DFT results

Ge8SiSn5 (space group Cm, No. 8), In-on-Sn substitution (site 2 of 5), substitution level 1/15
functional: PET-OMat-S+D3(BJ) (machine-learned potential)
substitution energy: 0.4 eV

AgTi12Zn3 (space group P4/mmm, No. 123), Au-on-Zn substitution (site 2 of 2), substitution level 1/6
functional: SevenNet-l3i5 (machine-learned potential)
substitution energy: -0.5 eV

hexagonal B2V, Br-on-B substitution, substitution level 1/16
functional: LDA
remark: doubtful: it includes the strain energy of another functional's geometry
substitution energy: 9.9 eV

chalcopyrite As2GeMg, Si-on-Ge substitution, substitution level 1/8
functional: HSE
remark: doubtful: it includes the strain energy of another functional's geometry
substitution energy: -0.2 eV

AuNi2Sn (space group I4/mmm, No. 139), As-on-Sn substitution, substitution level 1/8
functional: SG4
remark: doubtful: it includes the strain energy of another functional's geometry
substitution energy: 0.6 eV

AgScZn2 (space group Fm-3m, No. 225), La-on-Sc substitution, substitution level 1/8
functional: r²SCAN
substitution energy: 0.7 eV

HfSiO4 (space group I41/amd), Na substituting for Hf, 1 in 6
functional: HSE
remark: doubtful: it includes the strain energy of another functional's geometry
substitution energy: 14.7 eV

Pt5PbSi (space group P4/mmm), As substituting for Si, 1 in 4
functional: HSE
substitution energy: 1.6 eV

Al6AsN3P2 (space group Pm, No. 6), Sn-on-As substitution, substitution level 1/4
functional: r²SCAN
substitution energy: 2.8 eV

6R-S2Ta, Se-on-Ta substitution (site 2 of 2), substitution level 1/8
functional: r2SCAN+D3(BJ)
substitution energy: 4.9 eV

AuBaSiZn2 (space group I4mm, No. 107), In-on-Zn substitution, substitution level 1/10
functional: r2SCAN+SOC
remark: doubtful: it includes the strain energy of another functional's geometry
substitution energy: -0.1 eV

zircon-type O4VY, W-on-Y substitution, substitution level 1/6
functional: r²SCAN
remark: doubtful: it includes the strain energy of another functional's geometry
substitution energy: 8.7 eV

GeSi7 (space group P2/c, No. 13), As-on-Ge substitution, substitution level 1/4
functional: MS-PBEl
remark: doubtful: it includes the strain energy of another functional's geometry
substitution energy: 0.5 eV

cation-ordered orthorhombic N2TiZn, In-on-Ti substitution, substitution level 1/8
functional: mBEEF
remark: doubtful: it includes the strain energy of another functional's geometry
substitution energy: 5.8 eV

Bi2I2SSe, Te-on-I substitution (site 2 of 2) in a sheet, substitution level 1/12
functional: r²SCAN
substitution energy: 1.8 eV

rock-salt YN (space group Fm-3m), Sc substituting for Y, 1 in 16
functional: GGA-PBEsol
substitution energy: 0.0 eV

Ba2LaNbO6 (space group R-3), Ti substituting for Nb, 1 in 4
functional: HSE
remark: doubtful: it includes the strain energy of another functional's geometry
substitution energy: 2.6 eV

N6TiZr5 (space group C2/m, No. 12), Nb-on-Zr substitution (site 1 of 3), substitution level 1/15
functional: r²SCAN
remark: doubtful
substitution energy: 1.5 eV

Ba5Nb4O15 (space group P-3m1), Ni substituting for Nb (3-fold site), 1 in 4
functional: WC
remark: doubtful: it includes the strain energy of another functional's geometry
substitution energy: 9.8 eV

Ca2Ga2O5 (space group Ima2, No. 46), Cd-on-Ca substitution, substitution level 1/8
functional: r²SCAN
substitution energy: 4.4 eV

AsTe2Y3 (space group P-3m1, No. 164), Sc-on-Y substitution (next to 3 As and 3 Te), substitution level 1/12
functional: GGA-PBEsol
substitution energy: 0.5 eV

Hg5SeTe4 (space group Cm, No. 8), Ag-on-Hg substitution (site 5 of 5), substitution level 1/15
functional: r2SCAN+SOC
remark: doubtful: it includes the strain energy of another functional's geometry
substitution energy: 0.4 eV

rhombohedral Al4C3, Cr-on-Al substitution (4-fold site), substitution level 1/36
functional: GGA-PBEsol
substitution energy: 2.2 eV

HfCo2NiSi5 (space group P3m1), Sn substituting for Si (site 5 of 5), 1 in 20
functional: vdW-DF3-opt2
remark: doubtful: it includes the strain energy of another functional's geometry
substitution energy: 1.0 eV